First-principles data

| formula | symmetry | system | theory | remark | result |
|---|---|---|---|---|---|
| H<sub>2</sub>* → 2 H* on Cp-precovered Ir(111) (2.5 Cp/nm²) | - | 1.61 nm² cell | RPBE//rev-vdW-DF2 | not checked against measurements | reaction energy for separately adsorbed reactants and products -0.59 eV |
| amorphous InZnO_x (In/Zn = 1/5) | - | Zn atom (neighbours O at 2.00, 2.02 and 2.08 Å; H at 1.67 Å; nearest metal Zn at 2.58 Å; 1.67 Å from the defect) at an O vacancy holding one H (charge -1; as H on metal; the missing O was bonded to 4 Zn; nearest metals Zn at 1.7 Å, Zn at 1.8 Å, Zn at 1.9 Å, Zn at 2.1 Å and Zn at 3.2 Å) | HSE06 ΔSCF on r2SCAN geometries | not checked against measurements; a learned potential made the glass; it may ionize in a larger cell; metals trap two of the electrons, and in HSE06 such forms are almost never as stable as charge +1; without the cell's charged background, about 0.2 eV higher per unit of positive charge | Zn 2p core-level shift (CLS) from the mean Zn binding energy in the pristine film -0.13 eV |
| amorphous GaZnO_x (Ga/Zn = 1/1) | - | O atom (bonded to 1 Ga and 2 Zn; 3.97 Å from the defect) at an O vacancy holding two H (charge 0; as two H on metals; the missing O was bonded to 1 Ga and 2 Zn; nearest metals Ga at 1.8 Å, Zn at 2.0 Å, Zn at 2.1 Å, Zn at 2.8 Å and Zn at 3.7 Å) | LAK on r2SCAN geometries | such values missed their lab check; a learned potential made the glass | oxygen-17 quadrupolar coupling C_Q 4.62 MHz |
| NiSi2 | Fm-3m | interstitial H, another low site, H next to 1 Ni and 2 Si, 1.39 Å from the nearest ideal Si site | RPBE on rescaled r2SCAN geometries | not checked against measurements | ΔE without ZPE vs. the lowest-energy r2SCAN site (H next to 8 Si and 6 Ni) 0.04 eV |
| Si(110) covered with hydrogen except at the reacting site | - | band of the antisymmetric deformation of GeH3 bonded to Si (2 modes per cell) at the reacting site before the step GeH3* → GeH* + H2(g) (at two bonded surface atoms (Si-GeH3 and Si-H)), 1.3 nm² cell | rev-vdW-DF2 | not checked against measurements | out-of-plane IR intensity per cell 1.9 km/mol |
| monoclinic HfO<sub>2</sub> | - | hydrogen–lanthanum defect pair (H<sub>i</sub>–La<sub>Hf</sub>), charge -2, atom: O with 2 Hf at 1.98 to 2.08 Å, 1 La at 2.28 Å and 1 O at 2.42 Å, 2.3 Å from the defect | r2SCAN ΔSCF | such values missed their lab check | O 1s binding energy shift with respect to the corresponding site in the pristine bulk -1.02 eV; O 1s BE shift referenced to the mean over O sites in the pristine host -1.26 eV; O 1s initial-state CLS vs. the equivalent site in defect-free bulk -0.89 eV; screening contribution to the O 1s binding-energy shift with respect to the corresponding site in the pristine crystal -0.13 eV |
| tungsten carbide (WC) | P-6m2, no. 187 | B at a vacancy trap on the C sublattice, B next to 6 W and 2 C, including the vacancy's formation, B taken from B2H6 with release of H2, removed C referred to the pure element | PBEsol on rescaled r2SCAN geometries | not checked against measurements | energy of solution ΔE<sub>sol</sub> (ZPE not included) 0.78 eV; zero-point-corrected dissolution energy (zero-point term from r²SCAN) 0.48 eV |
| cobalt silicide (CoSi<sub>2</sub>) | Fm-3m, no. 225 | one extra Sb atom, having taken the site of one Si, which it pushed off | RPBE | not checked against measurements; a lower pair with a displaced host atom isn't counted; probably only metastable against splitting into two defects | ΔE<sub>f</sub> relative to the most stable Sb site (Co-rich limit set by E<sub>f</sub> = 0 for a native defect) 1.71 eV; ΔE<sub>f</sub> relative to the most stable Sb site (Si-rich limit set by E<sub>f</sub> = 0 for a native defect) 1.26 eV; ΔE<sub>f</sub> relative to the most stable Sb site (midpoint chemical potentials) 1.49 eV |
| amorphous indium gallium zinc oxide with an atomic ratio of In:Ga:Zn = 2:1:3 | - | O atom (of a hydroxyl; neighbours Ga at 2.04 Å (which has 5 O), Zn at 2.17 Å (6 O), In at 2.36 Å (5 O); H at 0.972 Å; 0.97 Å from the defect) at interstitial H (charge +1; as a hydroxyl; nearest metals Ga at 2.5 Å, In at 2.5 Å, Ga at 2.8 Å, Zn at 2.9 Å and In at 2.9 Å), 1 eV broadening, energy scale calibrated to ZnO's measured peak | r2SCAN with half a core hole | not checked against measurements; a learned potential made the glass | maximum cross-section σ<sub>max</sub> of the 1st of 3 O K-edge absorption peaks 0.67 Mb; σ<sub>abs</sub> at O K-edge peak 2 of 3 1.33 Mb; oxygen K-edge X-ray absorption cross section at peak 3 of 3 0.91 Mb |
| amorphous In-Ga-Zn oxide (In:Ga:Zn = 1:4:1) | - | O atom (bonded to 2 In and 2 Ga; 3.91 Å from the defect) at interstitial H (charge +1; as a hydroxyl; nearest metals Ga at 2.4 Å, Ga at 2.4 Å, Ga at 2.7 Å, In at 3.1 Å and Ga at 3.1 Å) | DFT-r2SCAN | such values missed their lab check; a learned potential made the glass | oxygen-17 quadrupolar coupling C_Q -2.18 MHz; quadrupolar asymmetry parameter η<sub>Q</sub> 0.31 |
| amorphous SiO2 with 4.1 OH per nm² | - | reaction O-SiMe2Cl* + H2O → O-SiMe2(OH)* + HCl (co-reactant's ligand exchange; following O-H* + SiMe2Cl2 → O-SiMe2Cl* + HCl; the grafted Si is bonded to one O of the surface), 1.45 nm² cell | transition-state theory on rev-vdW-DF2//r2SCAN+rVV10 | r2SCAN+rVV10 missed its lab check on barriers; one patch of a glass that a learned potential made | log_10 r for barrier crossing from the gas phase (r in s⁻¹ per unoccupied site, p = 1 Torr, T = 100 °C) -6.5; log_10 r for barrier crossing from the gas phase (r in s⁻¹ per unoccupied site, p = 1 Torr, T = 200 °C) -5.0; log_10 r for barrier crossing from the gas phase (r in s⁻¹ per unoccupied site, p = 1 Torr, T = 300 °C) -4.0; log_10 r for barrier crossing from the gas phase (r in s⁻¹ per unoccupied site, p = 1 Torr, T = 400 °C) -3.3; log10 k for the surface reaction of the adsorbed reactant (k in s⁻¹, 100 °C) -3.0; log10 k for the surface reaction of the adsorbed reactant (k in s⁻¹, 200 °C) -0.3 |
| gas-phase dissociative ionization e⁻ + AlMe2(acac) → AlMe(acac)⁺ + CH3 + 2 e⁻ | - | acac: acetylacetonato | CCSD(T)//ωB97X-D3(BJ) | not checked against measurements | 0 K thermochemical threshold energy 8.67 eV |
| hydroxylated monoclinic ZrO<sub>2</sub>(001) with a bridging OH coverage of 7.5 per nm², in which 5.6 OH per nm² have been replaced by Br | - | reaction OH(surface) + HBr(g) → Br(surface) + H2O(g), 1.07 nm² cell | HSE06//r2SCAN+rVV10 | not checked against measurements | mean differential reaction energy over the range from zero to this coverage 0.05 eV; average reaction energy from 3.7 per nm² to this coverage 0.16 eV |
| a-HfO<sub>2</sub> between two TaN(001) contacts (4.8 extra O/nm²) | - | added Si atom (bonded to 4 O at 1.60 to 1.68 Å; 3.0 Å into the amorphous HfO2 from the electrode's outer plane) at Si on Hf's site (3.0 Å into the amorphous HfO2 from the electrode's outer plane) in a stack | LAK ΔSCF on r2SCAN geometries | atoms' shifts narrowly missed their lab check; one small model of the interface; the stack has a lower, rebuilt form; includes a wider rearrangement of the stack; the oxide's binding energies are probably too high | Fermi-level-referenced Si 2p binding energy (calibrated with one measured line) 103.24 eV |
| amorphous InZnO_x (In/Zn = 5/1) | - | In atom (bonded to 5 O; to 6 O without the defect; 2.41 Å from the defect) at an O vacancy (charge +2; the missing O was bonded to 4 In; nearest metals In at 2.2 Å, In at 2.2 Å, In at 2.4 Å, In at 2.4 Å and In at 3.0 Å) | DFT-r2SCAN | not checked against measurements; a learned potential made the glass; without the cell's charged background, about 0.2 eV higher per unit of positive charge; with the core hole its sign may differ | initial-state In 1s core-level shift (CLS) from the mean In binding energy in the defect-free film -0.14 eV; In 1s binding energy shift in the initial-state approximation, relative to the same atom without the defect -0.26 eV |
| OsAl | Pm-3m | Co on Os's site | optB86b-vdW on r2SCAN geometries | not checked against measurements | heat of solution of cobalt (references: bulk Co and bulk Os) -0.27 eV |
| amorphous InZnO_x (In/Zn = 1/1) | - | O atom (of a hydroxyl; neighbours In at 2.13 Å (which has 6 O), In at 2.24 Å (6 O); H at 0.975 Å; 0.98 Å from the defect) at interstitial H (charge +1; as a hydroxyl; nearest metals In at 2.6 Å, In at 2.6 Å, In at 2.8 Å, Zn at 2.9 Å and Zn at 3.1 Å) | r2SCAN ΔSCF | a learned potential made the glass; without the cell's charged background, about 0.2 eV higher per unit of positive charge | O 1s core-level shift (CLS) from the mean O binding energy in the pristine film 1.49 eV |
| CdTe (F-43m) with I on 6.25% of the Te sites (9.0×10²⁰ cm⁻³) | - | periodic array of neutral dopants, at the undoped r2SCAN+rVV10 lattice, no spin-orbit coupling | HSE06 on r2SCAN geometries | not checked against measurements | doped-to-undoped band velocity ratio at the Fermi surface, corrected for supercell band folding 1; spectral weight retained by the unfolded band at E<sub>F</sub> 96 %; site-projected band weight on I (Fermi surface) 3.0 %; replaced-atom character of the undoped band at the Fermi surface 2.9 % |
| MoOCl<sub>3</sub>* on O-precovered Mo(110), 10.7 O nm⁻² | - | 1.12 nm² cell | optB88-vdW//rev-vdW-DF2 | the same calculation in rev-vdW-DF2 missed its lab check on clean surfaces; the layer rearranges into a higher form than its reference, and a lower one may exist; an adsorbed state may be short-lived; it may split as it lands; a ligand has nearly left the adsorbed molecule; the layer has a lower arrangement that the search missed | binding energy to the surface (negative if bound) -3.02 eV; E<sub>ads</sub> − E<sub>ads</sub>(clean surface), positive if weaker 2.26 eV |
| 4H-SiC | P6<sub>3</sub>mc, no. 186 | vacancy–carbon defect pair (v<sub>Si</sub>–C<sub>Si</sub>), in its lowest form at each charge | DFT-HSE06 | the spin is unsure; not checked against measurements | (-1/-2) charge transition level above the VBM at -1.5% hydrostatic volume change 2.363 eV; (-1/-2) charge transition level above the VBM at +1.5% hydrostatic volume change 2.326 eV; (-1/-2) charge transition level above the VBM at -2% biaxial strain in the (001) plane 2.203 eV; (-1/-2) charge transition level above the VBM at +2% biaxial strain in the (001) plane 2.257 eV; defect level E(-1/-2) − E<sub>v</sub> in the most stable orientation, uniaxially stressed along [100] to -1% strain 2.262 eV; defect level E(-1/-2) − E<sub>v</sub> in the most stable orientation, uniaxially stressed along [100] to +1% strain 2.310 eV |
| zinc-blende InSb | - | lead on the indium site (Pb<sub>In</sub>) | r2SCAN+rVV10 | - | QTAIM charge of the Pb atom with the defect in the +1 charge state 0.30 e |
| polar orthorhombic ZrO<sub>2</sub> (space group 29) with cation-site Ga at 6.25% and compensating O vacancies on 1.56% of the O sublattice | - | (001) film at -3% biaxial strain, one quasi-random Zr30Ga2O63 cell, uniform polarization reversal with the polar and spacer layers swapping roles | DFT-r2SCAN | the same calculation in r2SCAN+rVV10 missed its lab check; real films switch at far lower fields | intrinsic switching field from the maximum slope of the energy path, forward 8.6 MV/cm; intrinsic coercive field from the maximum slope of the switching path, backward 5.0 MV/cm |
| amorphous indium gallium zinc oxide with an atomic ratio of In:Ga:Zn = 1:3:6 | - | O atom (bonded to 2 Ga and 1 Zn; 3.20 Å from the defect) at an O vacancy (charge 0; the missing O was bonded to 4 Zn; nearest metals Zn at 1.6 Å, Zn at 1.8 Å, Zn at 1.8 Å, Zn at 2.9 Å and Zn at 3.1 Å) | DFT-r2SCAN | not checked against measurements; a learned potential made the glass; with the core hole its sign may differ | initial-state O 1s core-level shift (CLS) from the mean O binding energy in the defect-free film 0.17 eV; O 1s binding energy shift in the initial-state approximation, relative to the same atom without the defect -0.10 eV |
| Ti(C<sub>6</sub>H<sub>6</sub>)<sub>2</sub> on Si-terminated C54 TiSi<sub>2</sub>(111) with 13.2 preadsorbed H atoms per nm² | - | 1.82 nm² cell | r2SCAN+rVV10//rev-vdW-DF2 | the same calculation in rev-vdW-DF2 missed its lab check on clean surfaces; the surface itself rearranges; the layer rearranges into a lower form than its reference; the layer has a lower arrangement that the search missed; the search may have missed a lower arrangement of the layer; may include a further rebuilding of the surface | binding energy to the surface (negative if bound) -0.79 eV |